Calculated properties

Q: What does RPBE ΔSCF on r2SCAN+rVV10 geometries give for a C atom (bonded to H and 2 C, and to Cu of the surface; one of 5 alike) of intact adsorbed aniline on bare Cu(100) (coverage 0.99 per nm²) (remark: not checked against measurements)?
A: The core-level C 1s binding-energy shift (relative to C bonded to H and 2 C in gaseous aniline, a mean over 5 such atoms, after adding the adsorbate-free surface's work function) is -0.74 eV.

Q: What does PBEsol ΔSCF on r2SCAN+rVV10 geometries give for a C atom (bonded to 3 H and N; C-N 1.45 Å; one of 2 alike) of intact adsorbed Ta(NMe2)5 on Ir(111), with a quarter layer of O in fcc hollows (2×2) (coverage 0.98 per nm²) (remark: not checked against measurements; at best metastable, as a reacted form is lower)?
A: The core-level C 1s binding-energy shift (relative to C bonded to 3 H and N in gaseous Ta(NMe2)5, after adding the adsorbate-free surface's work function) is -0.12 eV.

Q: What does r2SCAN ΔSCF on r2SCAN+rVV10 geometries give for a C atom (in a molecule with no bond to the surface; bonded to 2 H and 2 C) of intact adsorbed (3-aminopropyl)triethoxysilane on Si3N4(0001) (β phase, NH2: 6.0 nm⁻², NH: 6.0 nm⁻²) (coverage = 0.67/nm2) (remark: not checked against measurements)?
A: The core-level C 1s binding-energy shift (relative to C bonded to 2 H and 2 C in gaseous APTES) is -0.85 eV, the initial-state part of the C 1s shift (relative to C bonded to 2 H and 2 C in gaseous APTES) is 0.02 eV and the final-state (screening) part of the C 1s shift (relative to C bonded to 2 H and 2 C in gaseous APTES) is -0.87 eV.

Task: estimate the PBEsol ΔSCF on r2SCAN+rVV10 geometries result for a C atom (bonded to O and 2 C) of intact adsorbed acetone on bare anatase-phase TiO2 (101) substrate (coverage = 0.86/nm2) (remark: not checked against measurements; less sure, as electrons probably drifted into a level that the hole pulls down).
Answer: core-level C 1s binding-energy shift (relative to C bonded to O and 2 C in gaseous acetone) -0.06 eV

Task: estimate the HSE06 ΔSCF on r2SCAN+rVV10 geometries result for a C atom (bonded to O and 2 C, and to O of the surface) of intact adsorbed acetylacetone (enol) on bare hexagonal La2O3(0001) (coverage 0.83 per nm²) (remark: not checked against measurements; at best metastable, as a reacted form is lower; a little less sure, as it converged slowly).
Answer: core-level C 1s binding-energy shift (relative to C bonded to O and 2 C in gaseous Hacac, 1.31, 1.38 and 1.49 Å from its heavy neighbours) -0.57 eV

Task: estimate the PBEsol ΔSCF on HSE06 geometries result for a C atom (bonded to 1 C at 1.64 Å and 3 Si at 1.90 to 1.94 Å; 1.7 Å from the defect's centre; 1.3 Å into the 4H-SiC from the interface at the Si face (0001) of 4H-SiC) at a regular C-C bond with added F (charge -1; 0.2 Å into the 4H-SiC from the interface at the Si face (0001) of 4H-SiC) in a stack of SiO2 on the polar planes of SiC (4H polytype, model 4) (remark: atoms' shifts narrowly missed their lab check; one small model of the interface; the passivant doesn't stay bonded at the defect).
Answer: core-level C 1s binding-energy shift (relative to the mean line inside the 4H-SiC without the defect) 0.28 eV, initial-state part of the C 1s shift (relative to the mean line inside the 4H-SiC without the defect) 0.16 eV and final-state (screening) part of the C 1s shift (relative to the mean line inside the 4H-SiC without the defect) 0.12 eV

Q: What does r2SCAN ΔSCF on r2SCAN+rVV10 geometries give for a C atom (bonded to 3 H and Al; one of 2 alike) of intact adsorbed AlHMe2 on amorphous HfO2 surface at a coverage of 6.7 OH per nm² (coverage = 0.84/nm2) (remark: not checked against measurements; one small patch, and a learned potential made the glass)?
A: The core-level C 1s binding-energy shift (relative to C bonded to 3 H and Al in gaseous AlHMe2) is -1.95 eV, the initial-state part of the C 1s shift (relative to C bonded to 3 H and Al in gaseous AlHMe2) is -0.77 eV and the final-state (screening) part of the C 1s shift (relative to C bonded to 3 H and Al in gaseous AlHMe2) is -1.18 eV.

Q: What does PBEsol ΔSCF on r2SCAN+rVV10 geometries give for a C atom (bonded to 3 H and Al; C-Al 2.00 Å; one of 2 alike) of intact adsorbed AlMe3 on AlN(10-10), with one NH2 on each top Al and one H on each top N (coverage 1.08 per nm²) (remark: not checked against measurements)?
A: The core-level C 1s binding-energy shift (relative to C bonded to 3 H and Al in gaseous AlMe3) is -2.28 eV.

Q: What does r2SCAN ΔSCF on r2SCAN+rVV10 geometries give for a C atom (bonded to 2 H and 2 C) of intact adsorbed CpH on (0001) face of ruthenium with 25% of its hcp hollows filled by oxygen in a 2×2 superstructure (coverage = 0.99/nm2) (remark: not checked against measurements; a bond of the surface opens)?
A: The core-level C 1s binding-energy shift (relative to C bonded to 2 H and 2 C in gaseous CpH, after adding the adsorbate-free surface's work function) is -1.46 eV, the initial-state part of the C 1s shift (relative to C bonded to 2 H and 2 C in gaseous CpH, after adding the adsorbate-free surface's work function) is 1.05 eV and the final-state (screening) part of the C 1s shift (relative to C bonded to 2 H and 2 C in gaseous CpH, after adding the adsorbate-free surface's work function) is -2.51 eV.

Q: What does HSE06 ΔSCF on r2SCAN+rVV10 geometries give for a C atom (in C9H17N2Zr; bonded to 3 H and N; one of 4 alike) of the adsorbed product of the step O-H* + ZrCp(NMe2)3 → O-Zr(C5H5)(NMe2)2* + HNMe2 on α-cristobalite SiO2(101) with 4.9 single silanols per nm² (coverage 0.61 per nm²) (remark: not checked against measurements; the product may have lower forms)?
A: The core-level C 1s binding-energy shift (relative to C bonded to 3 H and N in gaseous ZrCp(NMe2)3) is 0.40 eV.

Task: estimate the PBEsol ΔSCF on r2SCAN+rVV10 geometries result for a C atom (in C11H10Co2O5; bonded to O and Co; C-O 1.14 Å, C-Co 1.75 Å) of the adsorbed product of the step CCTBA → CO* + C11H10Co2O5* (CCTBA dissociates at its Co-C bond) on bare Pt(111) (coverage 0.94 per nm²) (remark: not checked against measurements; the program warned about the relaxation's electronic state; the product may have lower forms).
Answer: core-level C 1s binding-energy shift (relative to C bonded to O and Co in gaseous CCTBA, a mean over 6 such atoms, after adding the adsorbate-free surface's work function) -1.61 eV

Q: What does r2SCAN ΔSCF on r2SCAN+rVV10 geometries give for a C atom (in C6H7; bonded to 3 H and C) of reacted Pt(MeCp)Me3 (split into C3H9Pt (on Al) and C6H7 (on Al)) on clean Al(111) (coverage = 0.91/nm2) (remark: not checked against measurements; other products may be lower; the hole is probably overscreened in this small cell; a charge-transfer final state, so the main line may lie higher)?
A: The core-level C 1s binding-energy shift (relative to C bonded to 3 H and C in gaseous Pt(MeCp)Me3, after adding the adsorbate-free surface's work function) is -1.14 eV and the final-state (screening) part of the C 1s shift (relative to C bonded to 3 H and C in gaseous Pt(MeCp)Me3, after adding the adsorbate-free surface's work function) is -1.59 eV.

Task: estimate the r2SCAN ΔSCF on r2SCAN+rVV10 geometries result for a C atom (in C6H6N; bonded to H and 2 C; one of 5 alike) of the adsorbed product of the step OH* + aniline → NHPh* + H2O on hydroxylated wz-ZnO(0001) (5.6 μ-OH nm⁻²) (coverage = 0.92/nm2) (remark: not checked against measurements; the slab has an unscreened polarization field; the product may have lower forms).
Answer: core-level C 1s binding-energy shift (relative to C bonded to H and 2 C in gaseous aniline, C-C 1.39 to 1.40 Å) -2.42 eV, initial-state part of the C 1s shift (relative to C bonded to H and 2 C in gaseous aniline, C-C 1.39 to 1.40 Å) -1.10 eV and final-state (screening) part of the C 1s shift (relative to C bonded to H and 2 C in gaseous aniline, C-C 1.39 to 1.40 Å) -1.32 eV

Task: estimate the PBEsol ΔSCF on r2SCAN+rVV10 geometries result for a C atom (bonded to H, O and 2 C) of intact adsorbed iPrOH on clean Pd(111) (coverage = 0.95/nm2) (remark: not checked against measurements).
Answer: core-level C 1s binding-energy shift (relative to C bonded to H, O and 2 C in gaseous iPrOH, after adding the adsorbate-free surface's work function) -0.69 eV

Task: estimate the PBEsol ΔSCF on r2SCAN+rVV10 geometries result for a C atom (bonded to H, 2 C and Ru, and to Mo of the surface) of intact adsorbed RuCp2 on clean Mo(110) (coverage = 0.89/nm2) (remark: not checked against measurements; partly dissociated, with a bond stretched by over 18%).
Answer: core-level C 1s binding-energy shift (relative to C bonded to H, 2 C and Ru in gaseous RuCp2, after adding the adsorbate-free surface's work function) -0.93 eV

Task: estimate the r2SCAN ΔSCF on r2SCAN+rVV10 geometries result for a C atom (in C4H12NSi; bonded to 3 H and N; 2.3 Å above the adsorbate-free surface's top heavy atom) of reacted SiMe2(NMe2)2 (split into C4H12NSi (on Ga and O) and C2H6N (on Ga)) on β-Ga2O3 (010) surface without adsorbates (coverage = 0.73/nm2) (remark: not checked against measurements; the surface is metastable, as it has a lower form; other products may be lower).
Answer: core-level C 1s binding-energy shift (relative to C bonded to 3 H and N in gaseous SiMe2(NMe2)2) 0.28 eV, initial-state part of the C 1s shift (relative to C bonded to 3 H and N in gaseous SiMe2(NMe2)2) 1.38 eV and final-state (screening) part of the C 1s shift (relative to C bonded to 3 H and N in gaseous SiMe2(NMe2)2) -1.10 eV

Q: What does RPBE ΔSCF on r2SCAN+rVV10 geometries give for a C atom (in C8H24N4Ta; bonded to 3 H and N; one of 8 alike) of the adsorbed product of the step N-H* + Ta(NMe2)5 → N-Ta(NMe2)4* + HNMe2 on NH-terminated TiN(111) (1 ML of NH on the sites of the next N layer) (coverage = 1.08/nm2) (remark: not checked against measurements; an idealized termination; the product may have lower forms; the hole is probably overscreened in this small cell)?
A: The core-level C 1s binding-energy shift (relative to C bonded to 3 H and N in gaseous Ta(NMe2)5, after adding the adsorbate-free surface's work function) is -2.04 eV.

Task: estimate the r2SCAN ΔSCF on r2SCAN+rVV10 geometries result for a C atom (in C4H12NSi; bonded to 2 H, N and C; one of 2 alike) of the adsorbed product of the step O-H* + SiH2(NEt2)2 → O-SiH2(NEt2)* + HNEt2 on Ge(100)-(2×1) with every dimer capped by one OH and one H, the OH groups aligned on one side of the row (coverage = 0.78/nm2) (remark: not checked against measurements; the product may have lower forms).
Answer: core-level C 1s binding-energy shift (relative to C bonded to 2 H, N and C in gaseous SiH2(NEt2)2) -0.66 eV, initial-state part of the C 1s shift (relative to C bonded to 2 H, N and C in gaseous SiH2(NEt2)2) 0.48 eV and final-state (screening) part of the C 1s shift (relative to C bonded to 2 H, N and C in gaseous SiH2(NEt2)2) -1.14 eV

Task: estimate the PBEsol ΔSCF on r2SCAN+rVV10 geometries result for a C atom (in C6H6N; bonded to H and 2 C; C-C 1.38 to 1.40 Å; one of 2 alike) of the adsorbed product of the step OH* + aniline → NHPh* + H2O on OH-terminated bixbyite Y2O3(111) with a bridging OH density of 3.1 nm⁻² (coverage = 0.52/nm2) (remark: not checked against measurements; the product may have lower forms).
Answer: core-level C 1s binding-energy shift (relative to C bonded to H and 2 C in gaseous aniline, C-C 1.39 to 1.40 Å) -1.01 eV

Q: What does r2SCAN ΔSCF on r2SCAN+rVV10 geometries give for a C atom (in C4H9O; bonded to O and 3 C) of reacted tBuOH (split into C4H9O (on Zr) and H (on O)) on ZrO2(-111) (monoclinic, clean surface) (coverage = 0.75/nm2) (remark: not checked against measurements; other products may be lower)?
A: The core-level C 1s binding-energy shift (relative to C bonded to O and 3 C in gaseous tBuOH) is -0.88 eV, the initial-state part of the C 1s shift (relative to C bonded to O and 3 C in gaseous tBuOH) is 0.41 eV and the final-state (screening) part of the C 1s shift (relative to C bonded to O and 3 C in gaseous tBuOH) is -1.29 eV.

Task: estimate the CCSD(T) with a fixed core hole on r2SCAN+rVV10 geometries result for a C atom (bonded to O and 2 F) of gaseous carbonyl fluoride (COF2) (isolated molecule).
Answer: core-level C 1s binding-energy shift (relative to C bonded to 4 H in gaseous CH4) 8.85 eV

Q: What does HSE06 ΔSCF on r2SCAN+rVV10 geometries give for a C atom (in CO; bonded to O, and to N and Ga of the surface) of reacted CO (turned into CH2NO (with NH2 from the slab, on Ga)) on GaN(10-10) with one NH2 adsorbed at each top-layer Ga site and one H at each top-layer N site (coverage = 1.01/nm2) (remark: not checked against measurements; other products may be lower; less sure, as electrons probably drifted into a level that the hole pulls down)?
A: The core-level C 1s binding-energy shift (relative to C bonded to O in gaseous CO) is -5.25 eV.

Q: What does HSE06 ΔSCF on r2SCAN+rVV10 geometries give for a C atom (in C8H23N2Si; bonded to 2 H, N and C; one of 4 alike) of reacted SiH2(NEt2)2 (turned into C8H23N2Si (with H from the slab, on Ga and O)) on amorphous InGaZnO4 surface at a coverage of 6.9 OH per nm² (coverage = 0.43/nm2) (remark: not checked against measurements; one small patch, and a learned potential made the glass; the surface is metastable, as it has a lower form; other products may be lower)?
A: The core-level C 1s binding-energy shift (relative to C bonded to 2 H, N and C in gaseous SiH2(NEt2)2) is -0.37 eV.

Q: What does RPBE ΔSCF on r2SCAN+rVV10 geometries give for a C atom (bonded to H, 2 C and Mo, and to W of the surface; C-C 1.45 to 1.53 Å, C-Mo 2.32 Å, C-surface W 2.33 Å) of intact adsorbed Mo(C6H6)2 on clean W(110) (coverage = 0.88/nm2) (remark: not checked against measurements; partly dissociated, with a bond stretched by over 18%)?
A: The core-level C 1s binding-energy shift (relative to C bonded to H, 2 C and Mo in gaseous Mo(C6H6)2, after adding the adsorbate-free surface's work function) is -0.90 eV.